First-principles data

When Ca2VNbO6 (space group P4/mmm) is calculated with PBE, the heat of formation is -2.78 eV per atom. We ran WC on YInAlN3 (space group P3m1) (-1% biaxial strain in the (0001) plane) and found that its electron effective mass is 0.43 m_e.